Calculated properties

formula  space group  method  result
AlLiGe  P4/nmm  r2SCAN meta-GGA  net spin moment 0.0 μ_B/atom
Si: the Si(001) surface with 1 B, 1 P and 3 H added, and 1 Si removed, structure 94e8c1  -  r2SCAN meta-GGA  energy change from the start -0.29 eV